We ran LAK on r2SCAN geometries on a Ga atom (bonded to 4 O at 1.86 to 1.89 Å) in indium gallium oxide (amorphous, 1 In per 5 Ga) (pristine structure from quench run 3) (remark: such values missed their lab check; a learned potential made the glass) and found that its C_Q(⁷¹Ga) is 21.2 MHz.
When a Ga atom (bonded to 4 O; 3.85 Å from the defect) at interstitial H (charge -1; as H on metal; nearest metals Zn at 1.6 Å, Ga at 2.9 Å, Zn at 3.0 Å, Zn at 3.2 Å and Ga at 3.4 Å) in gallium zinc oxide (amorphous, 1 Ga per 2 Zn) is calculated with HSE06 on r2SCAN geometries (remark: such values missed their lab check; a learned potential made the glass; usually not the lowest form at this charge), the C_Q(⁷¹Ga) is -19.0 MHz.
We ran LAK on r2SCAN geometries on a Ga atom (bonded to 5 O; to 6 O without the defect; 2.51 Å from the defect) at an O vacancy holding two H (charge +2; as one H on metal and a hydroxyl; the missing O was bonded to 1 In and 2 Ga; nearest metals Ga at 1.9 Å, In at 2.1 Å, Ga at 2.5 Å, In at 3.1 Å and Ga at 3.5 Å) in amorphous phase of In-Ga-Zn-O with 2:3:1 cation stoichiometry (remark: such values missed their lab check; a learned potential made the glass; the sign means little, as η is near 1) and found that its C_Q(⁷¹Ga) is 22.8 MHz.
When a Ga atom (neighbours O at 1.83, 1.85, 1.88 and 1.91 Å; nearest metal Ga at 2.90 Å; 1.93 Å from the defect) at an O vacancy (charge +2; the missing O was bonded to 2 Ga and 1 Zn; nearest metals Zn at 1.9 Å, Ga at 1.9 Å, Ga at 3.0 Å, Zn at 3.3 Å and Ga at 3.5 Å) in gallium zinc oxide (amorphous, 2 Ga per 1 Zn) is calculated with LAK on r2SCAN geometries (remark: such values missed their lab check; a learned potential made the glass), the C_Q(⁷¹Ga) is 18.5 MHz and the η_Q is 0.20.
We ran HSE06 on r2SCAN geometries on a Ga atom (bonded to 5 O; 2.82 Å from the defect) at interstitial H (charge -1; as H on metal; nearest metals Ga at 1.5 Å, In at 2.7 Å, Ga at 2.8 Å, Ga at 3.5 Å and Ga at 3.6 Å) in indium gallium oxide (amorphous, 1 In per 2 Ga) (remark: such values missed their lab check; a learned potential made the glass; usually not the lowest form at this charge; includes a lasting rearrangement of the glass) and found that its C_Q(⁷¹Ga) is 16.7 MHz.
We ran LAK on r2SCAN geometries on a Ga atom (bonded to 6 O; 3.18 Å from the defect) at an O vacancy holding one H (charge -1; as H on metal; the missing O was bonded to 3 Ga; nearest metals Ga at 1.7 Å, Ga at 1.7 Å, Ga at 2.0 Å, Ga at 3.3 Å and Ga at 3.3 Å) in amorphous form of Ga2O3 (remark: such values missed their lab check; a learned potential made the glass; metals trap two of the electrons) and found that its C_Q(⁷¹Ga) is 15.8 MHz.
We ran LAK on r2SCAN geometries on a Ga atom (bonded to 5 O; 4.00 Å from the defect) at an O vacancy (charge 0; the missing O was bonded to 3 Ga; nearest metals Ga at 1.5 Å, Ga at 1.6 Å, Ga at 2.1 Å, Ga at 3.6 Å and Ga at 3.7 Å) in gallium zinc oxide (amorphous, 5 Ga per 1 Zn) (remark: such values missed their lab check; a learned potential made the glass) and found that its C_Q(⁷¹Ga) is 12.7 MHz.
We ran DFT (r2SCAN) on a Ga atom (with a share of the trapped electrons; neighbours O at 1.90, 1.92 and 1.94 Å; nearest metal In at 2.65 Å; 1.74 Å from the defect) at an O vacancy with one H 3.2 Å away (charge -1; as H on metal; the missing O was bonded to 1 In and 2 Ga; the metals nearest to the vacant site are In at 1.7 Å, Ga at 1.7 Å, Ga at 2.2 Å, Ga at 2.6 Å and Ga at 3.5 Å) in amorphous In-Ga oxide (In:Ga = 1:1) (remark: such values missed their lab check; a learned potential made the glass; metals trap two of the electrons, and in HSE06 such forms are almost never as stable as charge +1; includes a lasting rearrangement of the glass) and found that its C_Q(⁷¹Ga) is -24.8 MHz and its η_Q is 0.54.
When a Ga atom (bonded to 5 O; to 6 O without the defect; 3.50 Å from the defect) at interstitial H (charge -1; as a hydroxyl; nearest metals Zn at 2.2 Å, Zn at 2.5 Å, Ga at 2.7 Å, Ga at 2.8 Å and Ga at 3.0 Å) in gallium zinc oxide (amorphous, 1 Ga per 1 Zn) is calculated with DFT (r2SCAN) (remark: such values missed their lab check; a learned potential made the glass; metals trap two of the electrons), the C_Q(⁷¹Ga) is 14.9 MHz and the η_Q is 0.77.
We ran r2SCAN with semicore states on a Ga atom (bonded to 4 O at 1.85 to 1.87 Å) in amorphous phase of In-Ga-Zn-O with 1:4:1 cation stoichiometry (pristine structure from quench run 5) (remark: such values missed their lab check; a learned potential made the glass) and found that its C_Q(⁷¹Ga) is 24.2 MHz.
We ran HSE06 on r2SCAN geometries on a Ga atom (bonded to 4 O; to 5 O without the defect; 2.47 Å from the defect) at interstitial H (charge -1; as H on metal; nearest metals In at 1.8 Å, Ga at 2.5 Å, Ga at 2.8 Å, Ga at 2.9 Å and Ga at 3.0 Å) in amorphous In-Ga oxide (In:Ga = 2:1) (remark: such values missed their lab check; a learned potential made the glass; usually not the lowest form at this charge; includes a lasting rearrangement of the glass) and found that its C_Q(⁷¹Ga) is -17.1 MHz.
We ran DFT (r2SCAN) on a Ga atom (bonded to 6 O; 3.47 Å from the defect) at two interstitial H from a split H2 (charge 0; as one H on metal and a hydroxyl; the metals nearest to either H are In at 1.7 Å, Zn at 2.5 Å, Ga at 2.6 Å, In at 2.6 Å and Ga at 3.0 Å) in amorphous phase of In-Ga-Zn-O with 2:1:1 cation stoichiometry (remark: such values missed their lab check; a learned potential made the glass; the structure isn't a minimum in HSE06) and found that its C_Q(⁷¹Ga) is -22.2 MHz and its η_Q is 0.21.
We ran HSE06 on r2SCAN geometries on a Ga atom (bonded to 4 O; 2.72 Å from the defect) at interstitial H (charge -1; as a hydroxyl; nearest metals Zn at 2.5 Å, Zn at 2.6 Å, Zn at 2.6 Å, Ga at 2.7 Å and In at 2.7 Å) in amorphous phase of In-Ga-Zn-O with 2:1:3 cation stoichiometry (remark: such values missed their lab check; a learned potential made the glass; it may ionize in a larger cell; metals trap two of the electrons, and in HSE06 such forms are almost never as stable as charge +1) and found that its C_Q(⁷¹Ga) is 15.9 MHz.
When a Ga atom (neighbours O at 1.86, 1.88, 1.95, 1.97 and 2.12 Å; nearest metal In at 2.97 Å; 2.2 Å from the defect) at an O vacancy (charge +2; the missing O was bonded to 1 In and 2 Ga; nearest metals Ga at 2.1 Å, Ga at 2.2 Å, In at 2.8 Å, In at 3.4 Å and In at 3.5 Å) in amorphous phase of In-Ga-Zn-O with 3:1:1 cation stoichiometry is calculated with HSE06 on r2SCAN geometries (remark: such values missed their lab check; a learned potential made the glass), the C_Q(⁷¹Ga) is 21.2 MHz and the η_Q is 0.52.